With r2SCAN, we obtain for NaBiSi2O6 (C2/c) a mean net atomic charge of Na from Bader analysis of 0.88 e, a mean net atomic charge of Bi from Bader analysis of 2.03 e, a mean net atomic charge of Si from Bader analysis of 3.32 e and a mean net atomic charge of O from Bader analysis of -1.59 e.

Calculations on Cl8 In2 K1 Na1 (I-4) with r²SCAN+rVV10 shifted to the HSE06 gap yield a photon energy at which the direct absorption coefficient reaches 1 μm⁻¹ of 4.83 eV, a calculated absorption threshold measured from the band-gap energy of 0.03 eV, a photon energy at which the direct absorption coefficient reaches 10 μm⁻¹ of 5.41 eV, a direct absorption coefficient at 589 nm of 0.00 per μm and an ideal PCE at 0.5 μm absorber thickness (direct transitions only) of 0.0 %.

With r2SCAN, we obtain for Mg2AuZn3 (Fmmm) an imaginary part of the dielectric constant due to interband transitions at 3 eV of 11 and an imaginary part of the dielectric constant due to interband transitions at 5 eV of 2.4.

With r2SCAN, we obtain for Al1 Ga2 Hf3 Ir2 Ni1 (Amm2) a G-modulus of 89.6 GPa, an E of 231 GPa, a negative ratio of transverse to axial strain of 0.29, a mass density of 13 g/cm³, a bulk modulus of 179 GPa and a universal elastic anisotropy index of 0.40.

With r²SCAN+rVV10 shifted to the HSE06 gap, we obtain for Ca1 Cs2 Mg1 P2 (P-4m2) a refractive index for 589 nm light polarised normal to the c axis of 2.68 and a refractive index for 589 nm light polarised parallel to the c-axis of 2.65.

Calculations on La2 Mg1 N1 Sr1 (P4/mmm) with r²SCAN+rVV10 yield an average Bader volume of Sr of 21.9 Å^3, an average Bader volume of La of 30.4 Å^3, an average Bader volume of Mg of 42.0 Å^3 and an average Bader volume of N of 17.5 Å^3.

With r2SCAN, we obtain for Bi6 Cd1 Nb3 O18 (P1) an atomic volume of 14.4 Å3/atom.

Calculations on Cu2(SeO3)2·H2O (P21/c) with r²SCAN shifted to the HSE06 gap yield a real part of the refractive index at 589 nm with the electric field 32° off the a axis of 1.84, a real part of the refractive index for E ∥ b at 589 nm of 1.89 and a n (λ = 589 nm, E at 11° to c) of 1.98.

Calculations on Pd1 Ru2 Zr3 (P4/mmm) with r2SCAN yield a mean net atomic charge of Zr from Bader analysis of 1.53 e, a mean net atomic charge of Ru from Bader analysis of -1.60 e and a mean net atomic charge of Pd from Bader analysis of -1.38 e.

Calculations on Au2 Se3 Te1 Y6 (C2/m) with r²SCAN+rVV10 yield a g(EF) of 0.40 per eV per atom.

Calculations on Ba1 In2 Mg1 (R-3m) with r2SCAN yield a Ba 5p orbital occupancy per atom of 6.0, an occupied Ba 5p band centre relative to EF of -13.98 eV, an In 5s orbital occupancy per atom of 1.5, an occupied In 5s band centre relative to EF of -5.14 eV, an In 5p orbital occupancy per atom of 2.8 and an occupied In 5p band centre relative to EF of -1.83 eV.

With r2SCAN, we obtain for Mg2 Pd2 Zn3 (C2/m) an absolute value of the nuclear quadrupole coupling constant of palladium of 100 MHz and a frequency of the uppermost Pd NQR line of 29.0 MHz.